Calculated properties

## RhCoP (P4/nmm), (101) surface, 9.0 Å film
HSE06 results
remark: doubtful
work function φ: 4.36 eV

## AgAl (Pmmn), (0 0 1) surface plane, 18.9 Å slab
GGA-PBEsol results
work function φ: 4.19 eV

## Mn2Ga2Sn (P-3m1), (10-10) surface, 11.3 Å film
r²SCAN results
work function φ: 4.15 eV

## Hf3Se2, neutral Hf-site vacancy (8-fold site) in a sheet, 20-atom host supercell
HSEsol results
remark: doubtful: this k-mesh is coarse for a metal
work function φ: 4.37 eV

## L21 TiRu2Si, (1 1 0) surface plane, 10.5 Å slab
r2SCAN+SOC results
work function φ: 4.33 eV

## La5NiTe2 (Pbam), (010) surface, 6.3 Å film
HSEsol results
work function φ: 2.89 eV

## Hf3Pd2NiGaAl2 (Amm2), (0 1 0) surface plane, 6.1 Å slab
HSE06 results
work function φ: 4.05 eV

## BaCu2Ga5 (Immm), (0 1 0) surface plane, 10.6 Å slab
HSE06 results
work function φ: 3.97 eV